| Compound | Space group | Case | lab value | Theory | Result |
|---|---|---|---|---|---|
| AlGeBO5 | Pnnm | - | - | r2SCAN | crystal density 4.08 g/cm³; energy above the lowest-energy combination of other phases 66 meV/atom; E_coh per atom 5.95 eV/atom |
| Y3AlN2 | P63/mmc | - | - | rev-vdW-DF2 | ΔE_f -1.4 eV/atom |
| AgHgZn2 | Cmcm | - | - | r2SCAN | ΔE_f 0.1 eV/atom |
| LaNb3O6 | P6322, hexagonal | temperature: 300 | - | r2SCAN | phonon thermal conductivity along the c axis at 300 K from r2SCAN Boltzmann transport calculations 9.75 W/mK |
| Cs(OF2)(PF6) | P21/m, monoclinic | - | - | r2SCAN+rVV10 | ΔE_f -2.2 eV/atom |
| Hg2ZnTe3 | I-4m2, tetragonal | - | - | r2SCAN | ΔE_f -0.3 eV/atom |
| Co4RuBe20Al4Si | R3m, rhombohedral | - | - | r2SCAN | total magnetic moment per atom 0.0 μB/atom |
| PrAg2Al3 | P6/mmm, hexagonal | - | - | r2SCAN | electron-phonon resistivity at 300 K 19 μΩ cm |
| SrSnN2 | R-3m | - | - | HSE06 | computed E_g (direct) 2.16 eV |
| Ag2AlBSe4 | I-4, tetragonal | - | - | r2SCAN | static dielectric constant 9 |
| cupric oxide | Cccm, orthorhombic | temperature: 300 | CuO (C2/c): thermal conductivity 13.5 W/(m K) (298 K) | Boltzmann equation in PET-MAD, on a structure that the potential relaxed and DFT didn't | isotropic average of the lattice thermal conductivity κ_l at 300 K from MLP-based BTE calculations 32.28 W/mK; phonon thermal conductivity in the direction of highest conductivity at 300 K from Boltzmann transport calculations with an ML potential 37.13 W/mK; κ_L along the lowest-κ direction at 300 K (MLIP, BTE) 25.84 W/mK; highest-to-lowest directional ratio of lattice thermal conductivity κ_l at 300 K obtained by solving the BTE with a machine learning potential (MLP) 1.44; isotropic average of κ_l at 300 K in the absence of isotopic disorder (MLFF-based Boltzmann transport calculation) 32.89 W/mK; mean relative phonon linewidth at 300 K (BTE, machine-learning potential) 1.31 % |
| Sc4ZrAu5 | C2/m | (010) surface | - | r2SCAN | E_surf 1.3 J m⁻² |
| V2CP MAX phase | P63/mmc | - | - | PBEsol | ΔE_f -0.8 eV/atom |
| BaSrAlTaO6 | F-43m, cubic | temperature: 300 | - | HSE06 | κ_L along the highest-κ_L direction (BTE, HSE06, 300 K) 7.09 W/mK; Tr(κ_L)/3 of the isotope-pure crystal at 300 K from the phonon Boltzmann equation with HSE06 7.10 W/mK; proportion of heat-carrying phonon scattering due to 4-phonon interactions at 300 K (Peierls-Boltzmann equation, HSE06 hybrid functional) 9.6 %; Λ at κ_cum/κ_L = 0.5 (HSE06 phonon BTE, 300 K) 39.2 nm; HSE06 lattice thermal conductivity in the a direction at 300 K from the phonon BTE 7.09 W/mK; lattice thermal conductivity κ_b at 300 K from HSE06 BTE calculations 7.09 W/mK |
| K3AgCO3 | P63/mmc | - | - | r2SCAN | rigidity modulus 8 GPa; modulus of elasticity 20 GPa |
| BeB2C4N2 | P-3m1, trigonal | - | - | r2SCAN+rVV10 | total magnetic moment per atom 0.0 μB/atom |
| Cs2Al2CH2Te3 | P2/c | temperature: 300, mass of: Te, mass: 32.0 | - | Boltzmann equation in r2SCAN, with Te's mass set to 32 | average phonon linewidth-to-frequency ratio at 300 K from the r2SCAN Boltzmann transport equation with the mass of one element modified 11.69 % |
| In4Te2S | R-3m, rhombohedral | - | - | HSE06 | computed band gap 0.0 eV |
| BaZn(BO3)F | P-6 | - | - | PBEsol | total magnetic moment per atom 0.0 μB/atom |
| Sn3As2Se | Immm, orthorhombic | - | - | r2SCAN | ΔE_f -0.1 eV/atom |
| Ti3Nb2CN4 | P-3m1, trigonal | - | - | isotropic Eliashberg theory in r2SCAN | isotropic Eliashberg T_c 2.9 K |
| Sr3Pb2Ti6SnO18 | Amm2 | - | - | HSE06 | computed band gap 2.6 eV |
| Ti5ReOs4 | R-3m, rhombohedral | - | - | r2SCAN | crystal density 13.44 g/cm³; energy above the lowest-energy combination of other phases 5 meV/atom; E_coh per atom 7.04 eV/atom; DOS at the Fermi level 0.28 per eV per atom |
| Ga4Hf3Te8 | R-3m | - | - | HSE06 | total magnetic moment per atom 0.0 μB/atom |